Ca2Au2MgZn3Ga2 (C2)
functional: WC
remark: doubtful: it includes the strain energy of another functional's geometry
energy of mixing from CaAuZn2Ga and CaAuMg2Ga in the I4mm structure: -9.848 meV/atom